[HISS] monoclinic HfO2 [P2_1/c], O-site C next to a missing O atom (CO–VO), O sites with 4 Hf ligands, mean bond length 2.20 Å, and 3 Hf ligands, mean bond length 2.08 Å, net spin moment 1 μB when the charge is +3 and 0 μB when it is +2, metastable geometry at charge +3 (remark: it has rearranged away from the named sites; one charge is never the lowest (negative U); such barriers missed their lab check, and real ones can be far lower): classical electron capture barrier at charge +3 from the configuration coordinate diagram = 2.02 eV, Eb (Marcus), electron capture, q = +3 = 1.81 eV
[DD-r2SCAN] HfZrO4 [Pc], Ga on Hf's site next to a vacancy of O, on the O site with 2 Hf + 1 Zr neighbours at a mean 2.11 Å, net spin 1 μB at charge 0 and 0 μB at charge -1 (remark: one charge is never the lowest (negative U); one vibration describes it poorly; such barriers missed their lab check, and real ones can be far lower): classical electron capture barrier at charge 0 from the configuration coordinate diagram = 0.35 eV, Eb (Marcus), electron capture, q = 0 = 0.10 eV
[r2SCAN] hexagonal BN, N-on-B antisite defect (NB), net magnetization 0 μB (q = 0), 1 μB (q = -1) (remark: the same atoms are lower as another defect; one vibration describes it poorly; such barriers missed their lab check, and real ones can be far lower): classical electron capture barrier at charge 0 from the configuration coordinate diagram = 0.49 eV
[r2SCAN] 4H-SiC, C-site S next to a missing Si atom (SC–VSi), at the h site of C and the k site of Si, spin moment 2 μB in charge state 0 and 1 μB in charge state -1 (remark: the spin is unsure; from an extrapolated curve; such barriers missed their lab check, and real ones can be far lower): classical barrier to hole trapping by the defect in charge state -1, from configuration-coordinate curves = 1.66 eV
[HISS] diamond-cubic Ge [Fd-3m], B–vacancy pair (BGe–VGe), net magnetization 1 μB (q = -2), 0 μB (q = -3) (remark: the pair isn't bound at some charges; from an extrapolated curve; such barriers missed their lab check, and real ones can be far lower): classical barrier to hole trapping by the defect in charge state -3, from configuration-coordinate curves = 2.23 eV
[HSE06] alpha-Al2O3, Ag in an interstitial position (Ag_i), net magnetization 2 μB (q = +3), 1 μB (q = +2) (remark: the same atoms are lower as another defect; such barriers missed their lab check, and real ones can be far lower): classical barrier to hole trapping by the defect in charge state +2, from configuration-coordinate curves = 0.00 eV, Marcus-theory energy barrier to hole capture, initial charge +2 = 0.00 eV
[DD-r2SCAN] tetragonal rutile SnO2, Sn-site Cd (CdSn), net magnetization 2 μB (q = 0), 1 μB (q = -1) (remark: from an extrapolated curve; such barriers missed their lab check, and real ones can be far lower): classical electron capture barrier at charge 0 from the configuration coordinate diagram = 1.67 eV
[DD-r2SCAN] diamond cubic Si, substitutional Au next to substitutional Ga (AuSi–GaSi), net magnetization 1 μB (q = -1), 0 μB (q = -2) (remark: such barriers missed their lab check, and real ones can be far lower): classical electron capture barrier at charge -1 from the configuration coordinate diagram = 0.02 eV, Eb (Marcus), electron capture, q = -1 = 0.02 eV, Marcus-theory energy barrier to hole capture, initial charge -2 = 1.82 eV
[HSE06] zinc-blende Si0.5Ge0.5 [F-43m], Si-site P next to a missing Si atom (PSi–VSi), ordered compound, not a random alloy, M_tot(q = -1) = 2 μB, M_tot(q = -2) = 1 μB (remark: the same atoms are lower as another defect; the spin is unsure; from an extrapolated curve; such barriers missed their lab check, and real ones can be far lower): classical electron capture barrier at charge -1 from the configuration coordinate diagram = 0.03 eV, classical barrier to hole trapping by the defect in charge state -2, from configuration-coordinate curves = 0.80 eV
[HSE06] beta-Si3N4 [P6_3/m], missing Si atom next to H in an interstitial position (V_Si–H_i), net magnetization 1 μB (q = -2), 0 μB (q = -3) (remark: one charge is never the lowest (negative U); from an extrapolated curve; such barriers missed their lab check, and real ones can be far lower): classical barrier to hole trapping by the defect in charge state -3, from configuration-coordinate curves = 2.30 eV
[HSE06] wurtzite AlN [P63mc], vacancy of Al next to a vacancy of N, net spin 1 μB at charge +3 and 0 μB at charge +2, in a metastable form at charge +2 (remark: the spin is unsure; may be a broken-symmetry spin state; the carrier changes its orbital on the way; such barriers missed their lab check, and real ones can be far lower): classical barrier to hole trapping by the defect in charge state +2, from configuration-coordinate curves = 0.03 eV, Marcus-theory energy barrier to hole capture, initial charge +2 = 0.02 eV
[r2SCAN] zinc-blende GaAs [F-43m], As-site Te next to a missing Ga atom (TeAs–VGa), net magnetization 1 μB (q = -1), 0 μB (q = -2) (remark: depends on the cell's size; such barriers missed their lab check, and real ones can be far lower): classical electron capture barrier at charge -1 from the configuration coordinate diagram = 0.36 eV, Eb (Marcus), electron capture, q = -1 = 0.69 eV, Marcus-theory energy barrier to hole capture, initial charge -2 = 0.21 eV
[DD-r2SCAN] rutile TiO2 [P42/mnm], Rh on Ti's site, net spin 2 μB at charge +1 and 1 μB at charge 0, in a metastable form at charge +1 and 0 (remark: depends on the cell's size; the host also self-traps holes; such barriers missed their lab check, and real ones can be far lower): classical barrier to hole trapping by the defect in charge state 0, from configuration-coordinate curves = 0.03 eV, Marcus-theory energy barrier to hole capture, initial charge 0 = 0.02 eV
[HSE06] cubic Sc2O3 [Ia-3], N on O's site, net spin 0 μB at charge +1 and 1 μB at charge 0 (remark: a lower electronic state was found; the carrier changes its orbital on the way; one vibration describes it poorly; from an extrapolated curve; such barriers missed their lab check, and real ones can be far lower): classical electron capture barrier at charge +1 from the configuration coordinate diagram = 0.00 eV
[r2SCAN] hexagonal La2O3 [P-3m1], La-site Bi (BiLa), net magnetization 1 μB (q = +1), 0 μB (q = 0) (remark: one charge is never the lowest (negative U); the host also self-traps holes; from an extrapolated curve; such barriers missed their lab check, and real ones can be far lower): classical barrier to hole trapping by the defect in charge state 0, from configuration-coordinate curves = 0.03 eV, Marcus-theory energy barrier to hole capture, initial charge 0 = 0.04 eV
[r2SCAN] zinc-blende GaP [F-43m], P on Ga's site, net spin 1 μB at charge +1 and 0 μB at charge 0 (remark: one vibration describes it poorly; such barriers missed their lab check, and real ones can be far lower): classical barrier to hole trapping by the defect in charge state 0, from configuration-coordinate curves = 0.06 eV
[HSE06] bixbyite Y2O3, missing Y atom (VY), Y site with O coordination number 6 and average bond distance 2.28 Å, supercell moment 1 μB for charge -2, 0 μB for charge -3 (remark: one charge is never the lowest (negative U); the carrier changes its orbital on the way; the host also self-traps holes; from an extrapolated curve; such barriers missed their lab check, and real ones can be far lower): classical barrier to hole trapping by the defect in charge state -3, from configuration-coordinate curves = 0.06 eV
[HSE06] wurtzite GaN, Ga-site Ge next to Ga-site Mn (GeGa–MnGa), net magnetization 4 μB (q = +1), 5 μB (q = 0) (remark: from an extrapolated curve; such barriers missed their lab check, and real ones can be far lower): classical barrier to hole trapping by the defect in charge state 0, from configuration-coordinate curves = 0.14 eV
[HSE06] α-quartz SiO2 [P3_221], Si-site P next to Si-site P (PSi–PSi), net magnetization 1 μB (q = -1), 0 μB (q = -2), metastable geometry for q = -2 (remark: one charge is never the lowest (negative U); it has rearranged away from the named sites; one vibration describes it poorly; such barriers missed their lab check, and real ones can be far lower): classical electron capture barrier at charge -1 from the configuration coordinate diagram = 0.21 eV, Eb (Marcus), electron capture, q = -1 = 0.11 eV, Marcus-theory energy barrier to hole capture, initial charge -2 = 1.80 eV
[r2SCAN] monoclinic Ga2O3, O-site S next to a missing O atom (SO–VO), first O site 3-coordinate by Ga, mean 1.91 Å, second O site 4-coordinate by Ga, mean 2.01 Å, spin-only moments 1 μB (charge +3) and 0 μB (charge +2) (remark: one charge is never the lowest (negative U); the same atoms are lower as another defect; the pair isn't bound at some charges; one charge would lose its carrier to a band; from an extrapolated curve; such barriers missed their lab check, and real ones can be far lower): classical electron capture barrier at charge +3 from the configuration coordinate diagram = 0.73 eV, Eb (Marcus), electron capture, q = +3 = 1.28 eV
[HISS] tetragonal SrTiO3 [I4/mcm], Hg on Ti's site, net spin 1 μB at charge -1 and 0 μB at charge -2 (remark: one charge is never the lowest (negative U); the carrier changes its orbital on the way; depends on the cell's size; may include a distortion of the host itself; such barriers missed their lab check, and real ones can be far lower): classical electron capture barrier at charge -1 from the configuration coordinate diagram = 0.48 eV, Eb (Marcus), electron capture, q = -1 = 0.51 eV, Marcus-theory energy barrier to hole capture, initial charge -2 = 0.00 eV
[HSE06] bixbyite In2O3 [Ia-3], O-site Te (TeO), net magnetization 1 μB (q = +3), 0 μB (q = +2), metastable geometry for q = +2 (remark: it has rearranged away from the named sites; one charge is never the lowest (negative U); the host also self-traps holes; such barriers missed their lab check, and real ones can be far lower): classical barrier to hole trapping by the defect in charge state +2, from configuration-coordinate curves = 0.12 eV
[HISS] rhombohedral LaAlO3 [R-3c], Co on Al's site, net spin 0 μB at charge 0 and 1 μB at charge -1, in a metastable form at charge -1 (remark: a lower electronic state was found; a real capture probably passes through an excited state; from an extrapolated curve; such barriers missed their lab check, and real ones can be far lower): classical electron capture barrier at charge 0 from the configuration coordinate diagram = 0.24 eV
[HSE06] monoclinic InGaZnO4 [P2/m], O-site N next to Ga-site Si (NO–SiGa), ordered-cation model, O site with local environment Ga×2, Zn×2, mean 2.03 Å, N↑ − N↓ equivalent to 1 μB at q = +1 and 0 μB at q = 0 (remark: such barriers missed their lab check, and real ones can be far lower): classical electron capture barrier at charge +1 from the configuration coordinate diagram = 0.01 eV, Eb (Marcus), electron capture, q = +1 = 0.02 eV, classical barrier to hole trapping by the defect in charge state 0, from configuration-coordinate curves = 0.06 eV, Marcus-theory energy barrier to hole capture, initial charge 0 = 0.02 eV